Computed values

HgSiN2 (R3m), neutral H interstitial, 28-atom cell by DFT (PBE) (remark: doubtful: the average over energy may be far from the value at the Fermi level itself, and can even change the other way) => density of states within about 0.4 eV of the Fermi level 0.114 states/eV per atom
ordered Sn0.25Si0.75 (Pmma) by DFT (PBE) => density of states within about 0.2 eV of the Fermi level 0.149 states/eV per atom
Zr2TaCo2Si3 (Cmc21) by DFT (PBEsol) => density of states within about 0.4 eV of the Fermi level 0.647 states/eV per atom
anticotunnite Na2S(001) surface, t_film = 16.6 Å by DFT (PBEsol) => surface energy 0.4 J/m2
ZrMg2O4 (Imma), neutral vacant Zr site (VZr), 28-atom simulation cell, with respect to the elemental phases by DFT (PBEsol) => formation energy 15.9 eV
CuAg(001) surface (P4/nmm), t_film = 7.2 Å by DFT-LDA => calculated band gap 0.0 eV
Hf3C2N (I4/mmm), neutral vacant Hf site (VHf) (next to 5 C and 1 N), 30-atom simulation cell, with respect to the elemental phases by r2SCAN meta-GGA (remark: doubtful: it includes the strain energy of another functional's geometry) => formation energy 7.3 eV
Zn2MgO3 (Pmm2), Ag-on-Zn substitution (AgZn) (site 3 of 3), with 6.25% silver by r2SCAN+D3(BJ)-ATM => net spin moment of the cell 1 μB, largest spin moment on one atom 0.280 μB
MgCdZn2O4 (Cm) by DFT (PBEsol) => bulk modulus 124 GPa
rock-salt ScN (Fm-3m), (001) surface, 6.8 Å film by PET-OMat-S (machine-learned potential) => surface energy 1.2 J/m2
Pt2S2SeTe (Pm) by PBE+D3(BJ) => lattice constant a 4.750 Å, lattice constant b 3.756 Å, lattice constant c 6.507 Å, β of the conventional cell 90.11 °
PbSi5 (P3m1) by DFT (PBEsol) => lattice constant a 3.989 Å, lattice constant c 9.888 Å, density 4.236 g/cm³, mean distance to the nearest neighbour 2.394 Å, shortest distance between two atoms 2.336 Å
zinc-blende InP (F-43m) by DFT (PBE) => bulk modulus 60 GPa; vs lab value: bulk modulus = 71.1 GPa (zincblende, 300 K, derived from measured elastic constants, ultrasonic wave velocity)
HfPb2Si3N8 (C2) by DFT (PBEsol) => volume 13 Å³/atom
double perovskite MoZnBa2O6 by DFT (PBE) => formation energy -2.3 eV/atom
Ga4Al2N3P3 (P3m1), neutral P-on-N antisite (site 1 of 3), 36-atom cell, from the pure elements by PET-OMat-S+D3(BJ) (machine-learned potential) => formation energy 0.5 eV
cubic AlSb(110) surface, t_film = 11.0 Å by HSE06@PBE => electron affinity 4.0 eV; vs lab value: electron affinity = 3.65 eV (single crystal, (110) face, photoelectric threshold minus gap)
θ-Al2O3(100) surface, t_film = 5.8 Å by DFT (PBE) => surface energy 0.6 J/m2; vs lab value: Al2O3 (phase not stated): mean surface energy = 0.9 J/m²
ZnO (F-43m), neutral H interstitial, 32-atom cell, O-rich by r2SCAN meta-GGA (remark: doubtful) => formation energy 1.4 eV
MgS, thin film exposing the (001) face, t ≈ 10 Å, outermost Mg atoms replaced with Sn by r2SCAN meta-GGA => calculated smallest direct gap 0.936 eV
rhombohedral GeSe, neutral vacant Ge site (VGe), 32-atom cell, Ge-rich growth conditions by PET-OMat-S (machine-learned potential) (remark: doubtful: it includes the strain energy of another functional's geometry) => formation energy 0.3 eV
Si-I(001) surface, H-terminated 4.1 Å slab by DFT (PBE) => calculated smallest direct gap 2.548 eV; vs lab value: bulk Si (diamond, Fd-3m): smallest direct gap = 3.4 eV (approximate)
HgZn2Mg3O6(100) surface (C2), t_film = 14.7 Å by PBE0+D4 => calculated band gap 3.4 eV
TiSiC2 (P63mc), neutral Si-on-C antisite (next to 3 Si and 1 Ti), 32-atom cell by PBE0 => calculated widest gap near the Fermi level 1.699 eV, calculated gap between filled and empty levels 1.699 eV
ZnBeO2 (Pmn2_1) by MACE-MPA-0 (machine-learned potential) => bulk modulus 156 GPa
Ga4Al2P3As3 (P1) by PET-OMat-S (machine-learned potential) => formation energy -0.4 eV/atom
Al3Ru3Ti2 (P-4m2), Pt-on-Ru substitution (PtRu) (next to 4 Al, 4 Ru and 4 Ti), 1 out of 12 by r2SCAN meta-GGA => density of states within about 0.4 eV of the Fermi level 0.577 states/eV per atom
ilmenite CdSnO3 (R-3), (11-20) surface, 5.5 Å film by DFT (PBE) => ionization energy 6.6 eV
MgNi (Pm-3m) by DFT (PBE) (remark: doubtful: it includes the strain energy of another functional's geometry) => formation energy -0.1 eV/atom
rocksalt TaC, neutral interstitial O (O(i)), 32-atom cell, Ta-rich growth conditions by DFT (PBE) => formation energy 2.2 eV
TiHf2C3(10-10) surface (P-3m1), t_film = 11.1 Å by DFT (PBEsol) => mean distance to the nearest neighbour 2.147 Å, distance between the film's outermost nuclei 9.875 Å, shortest distance between two atoms 2.030 Å
ordered Ge0.5Si0.5O2 (P2_1/c) by MACE-MPA-0 (machine-learned potential) => formation energy -2.3 eV/atom